crystal  space group  system  functional  remark  substitution energy [eV]
ordered Ga0.625Al0.375As  P-4m2, #115  substitutional tellurium on the arsenic site (next to 1 Al and 3 Ga), 1 out of 32  LDA  doubtful: it includes the strain energy of another functional's geometry  0.76